{"compound": "RuBiAs", "space_group": "P21/c", "system": "(010) surface, 6.4 Å film", "method": "SG4", "remark": "doubtful: it includes the strain energy of another functional's geometry", "surface energy σ [J/m²]": 1.09}
{"compound": "Hf2TiSnTe6S2", "space_group": "P2/m", "method": "vdW-DF-cx", "theoretical bandgap energy [eV]": 0.00}
{"compound": "monoclinic HfSeTe", "space_group": "C2/m", "method": "LDA", "theoretical bandgap energy [eV]": 0.00}
{"compound": "LaAgSeTe", "space_group": "P21/c", "system": "neutral Te-on-Se antisite, 32-atom cell", "method": "HSE06", "remark": "doubtful: a label or description may not fit the structure that was computed", "average outward displacement of the defect's nearest neighbors [Å]": 0.144}
{"compound": "rhombohedral Sn3Si5Ge8", "space_group": "R3m", "system": "Sb incorporated on the Ge sublattice (site 5 of 8), 1 in 24", "method": "r2SCAN+SOC", "N(E) within ~0.4 eV of E_F [states/eV per atom]": 0.142}
{"compound": "tetragonal YTiGe", "space_group": "I4/mmm", "system": "neutral Ti-on-Y antisite, 30-atom cell", "method": "GGA-PBEsol", "N(E) within ~0.4 eV of E_F [states/eV per atom]": 1.131, "spin polarization around the Fermi energy [%]": -6.27, "total spin magnetic moment of the cell [Bohr magnetons]": 11.38, "largest atomic spin magnetic moment [Bohr magnetons]": 0.712}
{"compound": "Fe6Co", "space_group": "R-3m", "system": "neutral Fe vacancy (next to 8 Fe), 28-atom cell, Co-rich", "method": "GGA-PBEsol", "E_f [eV]": 2.13}
{"compound": "monoclinic Ca2Al3Si4", "space_group": "P21", "system": "La incorporated on the Ca sublattice (site 1 of 2), 1 in 8", "method": "r²SCAN", "substitution energy E_sub [eV]": -0.64}